First-principles data

Within DFT-PBEsol, the (110) surface of Hf2VZn [P4/mmm] (16.2 Å film) (remark: doubtful) is found to have a surface energy of 1.98 J/m².
A (001)-oriented surface of zirconium oxide (ZrO2) [C2/m] (13.0 Å thick layer) was studied in DFT (LDA) (remark: doubtful: it includes the strain energy of another functional's geometry), where its surface energy equals 1.46 J/m². In experiments on ZrO2 (amorphous), the mean surface energy is 0.7 J/m² (surface enthalpy, derived from calorimetric data).
A (100)-oriented surface of B1 C2 La1 Y1 [I4mm] (9.4 Å thick layer) was studied in DFT-r2SCAN (remark: doubtful: the cell's symmetry or starting geometry may have kept it from a lower structure), where its surface energy equals 1.51 J/m².
The (100) surface of UOS [P4/nmm] (9.4 Å film) was studied in SevenNet-l3i5 (machine-learned potential), where its surface energy equals 0.84 J/m².
A (101)-oriented surface of thorium nitride chloride (ThNCl) [P4/nmm] (10.5 Å thick layer) was studied in DFT-PBEsol (remark: doubtful: the cell's symmetry or starting geometry may have kept it from a lower structure), where its surface energy equals 1.10 J/m².
Within DFT (LDA), a (10-10)-oriented surface of Ca1 Ge3 V1 [P63/mmc] (21.3 Å thick layer) (remark: doubtful: it includes the strain energy of another functional's geometry) is found to have a surface energy of 1.16 J/m².
Within DFT-HSE06, a (010)-oriented surface of As4 Ga4 In1 Sb1 [Cm] (4.1 Å thick layer) is found to have a surface energy of 0.46 J/m².
A (10-10)-oriented surface of Ag3 Ca4 Rh1 [R-3m] (4.4 Å thick layer) was studied in DFT-HSE06 (remark: doubtful: it includes the strain energy of another functional's geometry), where its surface energy equals 0.65 J/m².
Within HSEsol, the (010) surface of Mg3In2Ga [Cmmm] (20.4 Å film) (remark: doubtful: it includes the strain energy of another functional's geometry) is found to have a surface energy of 0.74 J/m².
A (110)-oriented surface of Co1 Ge2 Ir1 [Fm-3m] (8.5 Å thick layer) was studied in DFT-HSE06 (remark: doubtful: it includes the strain energy of another functional's geometry), where its surface energy equals 0.82 J/m².
Within SCAN+rVV10, a (11-20)-oriented surface of Li2 Na2 P2 Sr1 [R-3m] (6.6 Å thick layer) (remark: doubtful: it includes the strain energy of another functional's geometry) is found to have a surface energy of 0.87 J/m².
A (010)-oriented surface of F3 In1 Tl1 [C2/m] (4.4 Å thick layer) was studied in HISS (remark: doubtful: it includes the strain energy of another functional's geometry), where its surface energy equals 0.21 J/m².
Within DFT-r2SCAN, a (100)-oriented surface of Co7 Ir1 Ni2 [C2/m] (12.5 Å thick layer) (remark: doubtful: it includes the strain energy of another functional's geometry) is found to have a surface energy of 2.58 J/m².
Within DFT-HSE06, the (110) surface of SrAgBi [F-43m] (12.5 Å film) (remark: doubtful: it includes the strain energy of another functional's geometry) is found to have a surface energy of 0.46 J/m².
Within SevenNet-l3i5 (machine-learned potential), the (100) surface of layered perovskite Sr2RuO4 [I4/mmm] (9.6 Å film) is found to have a surface energy of 0.89 J/m².
Within DFT-r2SCAN, a (001)-oriented surface of Nb1 Ni1 Si2 Zr1 [C2/m] (8.2 Å thick layer) is found to have a surface energy of 2.06 J/m².
A (110)-oriented surface of Al3 Fe1 Rh2 [P4/mmm] (6.2 Å thick layer) was studied in DFT-PBEsol, where its surface energy equals 2.28 J/m².
A (11-20)-oriented surface of Sc2 Y3 [R-3m] (3.4 Å thick layer) was studied in rMS-RPBEl (remark: doubtful: it includes the strain energy of another functional's geometry), where its surface energy equals 1.18 J/m².
A (100)-oriented surface of Co1 Ir2 Ru1 [I4/mmm] (7.5 Å thick layer) was studied in MACE-MPA-0 (machine-learned potential), where its surface energy equals 2.69 J/m².
The (0001) surface of Nb4W3 [R-3m] (13.0 Å film) was studied in DFT-HSE06 (remark: doubtful: it includes the strain energy of another functional's geometry), where its surface energy equals 3.41 J/m².
Within sX-LDA, a (001)-oriented surface of dilithium oxide (Li2O) [P42/mnm] (10.7 Å thick layer) (remark: doubtful: it includes the strain energy of another functional's geometry) is found to have a surface energy of 1.41 J/m².
The (110) surface of VMo [Fd-3m] (10.8 Å film) was studied in mBEEF (remark: doubtful: it includes the strain energy of another functional's geometry), where its surface energy equals 2.82 J/m².
Within vdW-DF, the (101) surface of ThCr2Si2-type BaRu2As2 [I4/mmm] (7.8 Å film) (remark: doubtful: it includes the strain energy of another functional's geometry) is found to have a surface energy of 1.17 J/m².
A (100)-oriented surface of indium monophosphide (InP) [P42/mnm] (10.8 Å thick layer) was studied in r2SCAN+D3(BJ)-ATM, where its surface energy equals 0.56 J/m². As measured, InP (F-43m) has a surface energy of 0.86 J/m² ((110) face, fracture surface energy).